4H-polytype SiC(000-1) with a single H on each top C atom, after it has adsorbed 6.1 H per nm², 0.98 nm² cell by r²SCAN+rVV10 (remark: a rebuilt layer, which a real surface needn't reach; on the hexagonally stacked one of this polytype's two terraces) -> mean Bader charge on the unmodified surface, lifted Si bonded to 3 added H 2.91 e, mean net Bader charge after modification, lifted surface Si atoms bonded to 3 added H atoms 2.80 e, avg. Si–C backbond length, pre-modification (only bonds left intact, raised surface Si with 3 added H attached) 1.873 angstrom, Si–C bond length following modification, averaged over the intact back bonds of raised surface Si bonded to 3 added H 1.860 angstrom
bare AlN(10-10) surface, reaction TiCl4 → TiCl3* + Cl* (dissociative adsorption), 0.93 nm² cell by HSE06-D3(BJ)//r²SCAN+rVV10 (remark: not checked against measurements; other bonds change too; that state lies past the path's highest saddle) -> adsorption energy before reaction (negative if bound) -4.35 eV
Rh(100) with adsorbed CN by rev-vdW-DF2 -> nearest surface Rh distance from adsorbate C 2.00 angstrom, nearest surface Rh distance from adsorbate N 2.10 angstrom, internal C-N bond length of the adsorbate 1.27 angstrom
θ-aluminium oxide (C2/m, No. 12), defect pair of a substitutional Ga impurity at the Al site and a substitutional Hf impurity at the Al site, charge 0, spin 1/2, on the Al site with 4 O at a mean 1.77 Å and the Al site with 6 O at a mean 1.93 Å, about C1 symmetry, nucleus: O with 1 Al at 1.79 Å, 1 Ga at 1.87 Å and 1 Hf at 2.02 Å, 2.02 Å from the atom with the most spin by r²SCAN on HSE06 geometries (remark: this charge is never the stable one) -> ¹⁷O quadrupole coupling constant -2.29 MHz, net spin within the atom's Voronoi cell 0.107 electrons
C-type scandium(III) oxide, defect pair of a substitutional Mg impurity at the Sc site and a vacancy on the Sc sublattice, in its lowest form at each charge by r²SCAN (remark: not checked against measurements) -> relaxation volume in charge state -1 with the Fermi level at the valence band maximum 1.7 Å³, relaxation volume in charge state -1 with the Fermi level at the conduction band minimum 0.3 Å³
reaction Ni(iPr-dad)2* → Ni(iPr-dad)* + iPr-dad* on Al-terminated NiAl(100), iPr-dad: 1,4-diisopropyl-1,4-diazabutadiene by harmonic transition-state theory on optB88-vdW//rev-vdW-DF2 (remark: the same calculation in rev-vdW-DF2 missed its lab check on barriers; the path may rise further; only an estimate, as no saddle converged) -> log10 of the forward rate coefficient in s⁻¹ at 200 °C 11.5, log10 of the forward rate coefficient in s⁻¹ at 300 °C 11.7, log10 of the forward rate coefficient in s⁻¹ at 400 °C 11.8, lg(k_rev/s⁻¹) at 300 °C, site-normalised, unit coverages -29.0, base-10 logarithm of the reactive sticking coefficient at 300 °C 0.0
tetragonal SrTiO3(001), SrO-ended, hydroxylated and restructured, bearing OH bridged between two Sr as well as lattice OH, with 6.6 HCl nm⁻² adsorbed, 1.21 nm² cell by r²SCAN+rVV10 (remark: a rebuilt layer, which a real surface needn't reach) -> mean Bader charge on the unmodified surface, lifted O bonded to 1 added H -1.36 e, mean net Bader charge after modification, lifted surface O atoms bonded to 1 added H atoms -1.25 e, avg. O–Sr backbond length, pre-modification (only bonds left intact, raised surface O with 1 added H attached) 2.532 angstrom, O–Sr bond length following modification, averaged over the intact back bonds of raised surface O bonded to 1 added H 2.516 angstrom
amorphous In-Ga-Zn-O (In:Ga:Zn = 2:1:3), O atom (bonded to 2 In, 1 Ga and 1 Zn; to 1 In, 1 Ga and 1 Zn without the defect; 3.43 Å from the defect) at an O vacancy (charge +2; the missing O was bonded to 2 Ga and 2 Zn; nearest metals Ga at 2.1 Å, Zn at 2.2 Å, Zn at 2.4 Å, Ga at 2.4 Å and Zn at 3.2 Å) by LAK on r²SCAN geometries (remark: such values missed their lab check; a learned potential made the glass) -> ¹⁷O NMR quadrupolar coupling parameter C_Q 3.24 MHz
otherwise clean AlSb(110) surface, reaction Cl* + H* → HCl(g) (recombinative desorption) at two bonded surface atoms (Al-Cl and Sb-H), 1.61 nm² cell by RPBE//r²SCAN+rVV10 (remark: not checked against measurements) -> reaction energy including product desorption 1.14 eV, reaction energy with products still adsorbed 1.18 eV, product desorption energy -0.04 eV
Al2O3/Al0.25Ga0.75N(0001), added S atom (bonded to 1 Al at 2.24 Å and 2 Ga at 2.26 Å; 0.6 Å into the Al0.25Ga0.75N from the interface at the N face (000-1) of Al0.25Ga0.75N) at an N dangling bond (backed by two Ga and one Al) with S in place of the N (charge 0; 0.6 Å into the Al0.25Ga0.75N from the interface at the N face (000-1) of Al0.25Ga0.75N) in a stack by HSE06 ΔSCF (remark: atoms' shifts narrowly missed their lab check; one small model of the interface; the glass has partly ordered) -> S 2p3/2 line position on the binding-energy scale (Al0.25Ga0.75N VBM at zero, calibrated to one measured line) 159.91 eV
clean (110) surface of tungsten, C atom (bonded to H, O and 2 C) of intact adsorbed AlMe2(OiPr), coverage 0.88 per nm² by PBEsol ΔSCF on r²SCAN+rVV10 geometries (remark: its lab check passed, but had no case like this; at best metastable, as a reacted form is lower) -> C 1s binding energy (referenced to the Fermi level, calibrated to one measured line) 286.25 eV
Ir(100) with adsorbed CHC(O)CC(O)O by RPBE//rev-vdW-DF2 (remark: the same calculation in rev-vdW-DF2 missed its lab check) -> E_f [CH4(g)/H2O(g)/H2(g) reference] 6.76 eV